{"formula": "Ba2 Ca1 Sb2", "sg": "P-3m1, #164", "case": "on the lattice of Ba2SrSb2", "xc": "r2SCAN", "shear modulus (VRH average) [GPa]": 6.46, "modulus of elasticity (Hill average) [GPa]": 17.84, "elastic constant C11 [GPa]": 35.74, "elastic constant C12 [GPa]": 26.36, "elastic constant C13 [GPa]": 14.00}
{"formula": "Ca3 Ge1 Se4", "sg": "P4/mmm, #123", "case": "on the lattice of Ca3SnSe4", "xc": "PBEsol", "shear modulus (VRH average) [GPa]": 31.29, "modulus of elasticity (Hill average) [GPa]": 76.02, "elastic constant C11 [GPa]": 86.93, "elastic constant C12 [GPa]": 31.82, "elastic constant C13 [GPa]": 15.44}
{"formula": "C6H10Cl4N4Pd", "sg": "P-1", "xc": "rVV10", "shear modulus (VRH average) [GPa]": 6.04, "modulus of elasticity (Hill average) [GPa]": 15.95, "νH": 0.320}
{"formula": "Ge2 Ni1 Si2 V3", "sg": "Pmm2, #25", "xc": "MACE-MPA-0 (machine-learned potential)", "shear modulus (VRH average) [GPa]": 54.54, "modulus of elasticity (Hill average) [GPa]": 144.5, "νH": 0.325, "polycrystalline longitudinal sound velocity [km s⁻¹]": 5.760, "transverse sound velocity vt of the polycrystalline aggregate [km s⁻¹]": 2.934, "ΘD (elastic) [K]": 410.8}
{"formula": "Ni2 Pd1 Zn1", "sg": "P4/mmm, #123", "case": "on the lattice of PdNi2Al", "xc": "PET-OMat-S (machine-learned potential)", "shear modulus (VRH average) [GPa]": 51.35, "modulus of elasticity (Hill average) [GPa]": 139.9, "elastic constant C11 [GPa]": 200.3, "elastic constant C12 [GPa]": 170.9, "elastic constant C13 [GPa]": 144.7, "elastic constant C33 [GPa]": 206.0}
{"formula": "Al1 O5 Zr2", "sg": "Cmcm, #63", "xc": "MACE-MPA-0 (machine-learned potential)", "shear modulus (VRH average) [GPa]": 23.70, "modulus of elasticity (Hill average) [GPa]": 67.42, "νH": 0.423, "polycrystalline longitudinal sound velocity [km s⁻¹]": 6.156, "transverse sound velocity vt of the polycrystalline aggregate [km s⁻¹]": 2.253, "ΘD (elastic) [K]": 325.0}
{"formula": "ZnCN2", "sg": "P63/mmc", "xc": "LDA", "shear modulus (VRH average) [GPa]": 28.04, "modulus of elasticity (Hill average) [GPa]": 78.74, "elastic constant C11 [GPa]": 172.6, "elastic constant C12 [GPa]": 79.05, "elastic constant C13 [GPa]": 97.46}
{"formula": "In5GeS4", "sg": "I4/m", "xc": "SevenNet-l3i5 (machine-learned potential)", "shear modulus (VRH average) [GPa]": 19.73, "modulus of elasticity (Hill average) [GPa]": 51.28, "elastic constant C11 [GPa]": 79.05, "elastic constant C12 [GPa]": 22.31, "elastic constant C13 [GPa]": 23.58, "elastic constant C33 [GPa]": 87.95}
{"formula": "BaSm2Se3", "sg": "P-3m1", "xc": "PET-OMat-S (machine-learned potential)", "shear modulus (VRH average) [GPa]": 27.52, "modulus of elasticity (Hill average) [GPa]": 71.21, "elastic constant C11 [GPa]": 91.95, "elastic constant C12 [GPa]": 33.89, "elastic constant C13 [GPa]": 45.79, "elastic constant C33 [GPa]": 83.40}
{"formula": "Nb4 Rh6 Ta3", "sg": "R-3m, #166", "xc": "PET-OMat-S (machine-learned potential)", "shear modulus (VRH average) [GPa]": 88.43, "modulus of elasticity (Hill average) [GPa]": 233.9, "elastic constant C11 [GPa]": 357.8, "elastic constant C12 [GPa]": 143.1, "elastic constant C13 [GPa]": 154.4, "elastic constant C33 [GPa]": 359.1}
{"formula": "Be1 Mn1 Se1 Te1", "sg": "P3m1, #156", "xc": "MACE-MPA-0 (machine-learned potential)", "shear modulus (VRH average) [GPa]": 16.36, "modulus of elasticity (Hill average) [GPa]": 43.82, "elastic constant C11 [GPa]": 65.21, "elastic constant C12 [GPa]": 28.72, "elastic constant C13 [GPa]": 32.12, "elastic constant C33 [GPa]": 101.8}
{"formula": "I2 Yb1", "sg": "Pnma, #62", "xc": "CHGNet 0.3.0 (machine-learned potential)", "shear modulus (VRH average) [GPa]": 5.39, "modulus of elasticity (Hill average) [GPa]": 14.19, "νH": 0.318, "polycrystalline longitudinal sound velocity [km s⁻¹]": 1.835, "transverse sound velocity vt of the polycrystalline aggregate [km s⁻¹]": 0.949, "ΘD (elastic) [K]": 92.86}
{"formula": "Hf2 Ir3 Y2", "sg": "R-3m, #166", "xc": "SevenNet-0 (machine-learned potential)", "remark": "doubtful: it relaxed to a cell whose proportions differ from the given one's by over 8%", "shear modulus (VRH average) [GPa]": 24.38, "modulus of elasticity (Hill average) [GPa]": 66.35, "elastic constant C11 [GPa]": 118.9, "elastic constant C12 [GPa]": 78.98, "elastic constant C13 [GPa]": 60.98, "elastic constant C33 [GPa]": 90.82}
{"formula": "S1 Ti1", "sg": "I4_1md, #109", "xc": "r2SCAN", "shear modulus (VRH average) [GPa]": 109.0, "modulus of elasticity (Hill average) [GPa]": 263.1, "elastic constant C11 [GPa]": 299.0, "elastic constant C12 [GPa]": 89.28, "elastic constant C13 [GPa]": 79.66, "elastic constant C33 [GPa]": 255.7}
{"formula": "As1 Ga4 P1 Sb2", "sg": "Amm2, #38", "case": "at 1 GPa", "xc": "r2SCAN", "shear modulus (VRH average) [GPa]": 42.33, "modulus of elasticity (Hill average) [GPa]": 105.3, "νH": 0.244, "polycrystalline longitudinal sound velocity [km s⁻¹]": 4.860, "transverse sound velocity vt of the polycrystalline aggregate [km s⁻¹]": 2.829}
{"formula": "Br1 Co1 Te1", "sg": "P2_1/m, #11", "case": "on the lattice of CoTeI", "xc": "rev-vdW-DF2", "shear modulus (VRH average) [GPa]": 13.40, "modulus of elasticity (Hill average) [GPa]": 31.30, "νH": 0.168}
{"formula": "Sr2AuSbO6", "sg": "C2/m", "case": "on the lattice of Sr2AuBiO6", "xc": "MACE-MPA-0 (machine-learned potential)", "shear modulus (VRH average) [GPa]": 30.08, "modulus of elasticity (Hill average) [GPa]": 79.20, "νH": 0.317, "polycrystalline longitudinal sound velocity [km s⁻¹]": 4.246, "transverse sound velocity vt of the polycrystalline aggregate [km s⁻¹]": 2.200, "ΘD (elastic) [K]": 292.4}
{"formula": "C4 Ta1 Ti1 V2", "sg": "P2/m, #10", "xc": "PET-OMat-S (machine-learned potential)", "shear modulus (VRH average) [GPa]": 176.7, "modulus of elasticity (Hill average) [GPa]": 438.1, "νH": 0.239, "polycrystalline longitudinal sound velocity [km s⁻¹]": 8.052, "transverse sound velocity vt of the polycrystalline aggregate [km s⁻¹]": 4.713, "ΘD (elastic) [K]": 725.1}
{"formula": "Cd1 Cu4 Y1", "sg": "F-43m, #216", "xc": "PET-MAD-S 1.6 (machine-learned potential)", "shear modulus (VRH average) [GPa]": 44.84, "modulus of elasticity (Hill average) [GPa]": 116.7, "elastic constant C11 [GPa]": 142.6, "elastic constant C12 [GPa]": 75.86, "elastic constant C44 [GPa]": 54.62, "νH": 0.302}
{"formula": "Cu3Au-type MnPt3", "xc": "SevenNet-l3i5 (machine-learned potential)", "shear modulus (VRH average) [GPa]": 83.71, "modulus of elasticity (Hill average) [GPa]": 222.6, "elastic constant C11 [GPa]": 293.2, "elastic constant C12 [GPa]": 180.0, "elastic constant C44 [GPa]": 108.8, "νH": 0.330}
{"formula": "Cr2 Ge2 Th1", "sg": "I4/mmm, #139", "xc": "MACE-MPA-0 (machine-learned potential)", "shear modulus (VRH average) [GPa]": 27.67, "modulus of elasticity (Hill average) [GPa]": 76.34, "νH": 0.380, "polycrystalline longitudinal sound velocity [km s⁻¹]": 4.047, "transverse sound velocity vt of the polycrystalline aggregate [km s⁻¹]": 1.782, "ΘD (elastic) [K]": 227.1}
{"formula": "Mg1 O1", "sg": "Fm-3m, #225", "xc": "r2SCAN", "shear modulus (VRH average) [GPa]": 135.6, "modulus of elasticity (Hill average) [GPa]": 321.9, "elastic constant C11 [GPa]": 320.5, "elastic constant C12 [GPa]": 96.36, "elastic constant C44 [GPa]": 154.1, "lab value": "shear modulus = 128 GPa (cubic, polycrystal, 293 K), Young's modulus = 320 GPa (cubic), C11 = 291 GPa (single crystal), C12 = 95.4 GPa (single crystal, 298 K), C44 = 148 GPa (single crystal, 293 K, ultrasonic)"}
{"formula": "Ni3Ag3Ga2", "sg": "Pmmm", "case": "on the lattice of Ni3Cu3Ga2", "xc": "MACE-MPA-0 (machine-learned potential)", "shear modulus (VRH average) [GPa]": 84.56, "modulus of elasticity (Hill average) [GPa]": 232.2, "νH": 0.373, "polycrystalline longitudinal sound velocity [km s⁻¹]": 6.142, "transverse sound velocity vt of the polycrystalline aggregate [km s⁻¹]": 2.766, "ΘD (elastic) [K]": 405.6}
{"formula": "SrRu2O6", "sg": "P63/mcm", "xc": "PBEsol", "shear modulus (VRH average) [GPa]": 35.00, "modulus of elasticity (Hill average) [GPa]": 94.20, "elastic constant C11 [GPa]": 206.1, "elastic constant C12 [GPa]": 135.3, "elastic constant C13 [GPa]": 59.98, "elastic constant C33 [GPa]": 101.0}
{"formula": "Hg2 P4 Si1 Sn1", "sg": "Aem2, #39", "xc": "PET-MAD-S 1.6+D3(BJ) (machine-learned potential)", "shear modulus (VRH average) [GPa]": 33.06, "modulus of elasticity (Hill average) [GPa]": 85.92, "maximum phonon frequency at Γ (simulation cell) [cm-1]": 474.0, "energy relative to the I-4 ordering [meV per atom]": 23.70, "νH": 0.299, "polycrystalline longitudinal sound velocity [km s⁻¹]": 4.355}
{"formula": "CoRu2PdGe4", "sg": "Pm", "xc": "PET-OMat-S (machine-learned potential)", "shear modulus (VRH average) [GPa]": 70.50, "modulus of elasticity (Hill average) [GPa]": 184.0, "νH": 0.305, "polycrystalline longitudinal sound velocity [km s⁻¹]": 5.241, "transverse sound velocity vt of the polycrystalline aggregate [km s⁻¹]": 2.778, "ΘD (elastic) [K]": 375.2}
{"formula": "Mo7 Ta1", "sg": "P4/mmm, #123", "xc": "EAM (force field)", "shear modulus (VRH average) [GPa]": 116.8, "modulus of elasticity (Hill average) [GPa]": 304.7, "elastic constant C11 [GPa]": 412.9, "elastic constant C12 [GPa]": 191.1, "elastic constant C13 [GPa]": 174.2, "elastic constant C33 [GPa]": 424.3}
{"formula": "Cd1 Se4 Zn3", "sg": "I-42m, #121", "xc": "PBEsol", "shear modulus (VRH average) [GPa]": 24.47, "modulus of elasticity (Hill average) [GPa]": 64.85, "elastic constant C11 [GPa]": 82.22, "elastic constant C12 [GPa]": 52.02, "elastic constant C13 [GPa]": 51.77}
{"formula": "Fe4 V1 W1", "sg": "F-43m, #216", "xc": "PET-OMat-S (machine-learned potential)", "shear modulus (VRH average) [GPa]": 84.69, "modulus of elasticity (Hill average) [GPa]": 218.5, "elastic constant C11 [GPa]": 270.5, "elastic constant C12 [GPa]": 124.9, "elastic constant C44 [GPa]": 93.70, "νH": 0.290}
{"formula": "CoPtRh3Al3", "sg": "P4mm", "xc": "PBEsol", "shear modulus (VRH average) [GPa]": 107.0, "modulus of elasticity (Hill average) [GPa]": 276.3, "elastic constant C11 [GPa]": 347.1, "elastic constant C12 [GPa]": 134.5, "elastic constant C13 [GPa]": 175.7, "elastic constant C33 [GPa]": 319.9}
{"formula": "Al6AsN5", "sg": "P31m", "xc": "SevenNet-l3i5 (machine-learned potential)", "shear modulus (VRH average) [GPa]": 79.22, "modulus of elasticity (Hill average) [GPa]": 204.5, "elastic constant C11 [GPa]": 272.8, "elastic constant C12 [GPa]": 122.4, "elastic constant C13 [GPa]": 93.13, "elastic constant C33 [GPa]": 301.1}
{"formula": "Cu2 Ge1 S2 Te1", "sg": "Imm2, #44", "xc": "SG4", "shear modulus (VRH average) [GPa]": 30.09, "modulus of elasticity (Hill average) [GPa]": 79.69, "νH": 0.324, "polycrystalline longitudinal sound velocity [km s⁻¹]": 4.651, "transverse sound velocity vt of the polycrystalline aggregate [km s⁻¹]": 2.373, "ΘD (elastic) [K]": 290.3}